Computed values

With r²SCAN, we obtain for O$_{2}$Zn$_{3}$ (P$\bar{4}$m2, No. 115) an enthalpy of formation of -1.14 eV per atom.